{"formula": "CH3-terminated α-cristobalite SiO2(101) (4.9 Si-CH3/nm²)", "case": "surface C atom (bonded to 2 H and Si, and to C of the adsorbate; 0.5 Å below the adsorbate-free surface's top heavy atom) beside reacted CF2 (turned into CHF2 (with H from the slab, on C)), θ = 0.61 nm⁻²", "xc": "r2SCAN ΔSCF on r2SCAN+rVV10 geometries", "remark": "its lab check passed, but had no case like this; other products may be lower", "core-level C 1s binding energy (from the vacuum level of the adsorbate-free surface, calibrated to one measured line) [eV]": 289.55}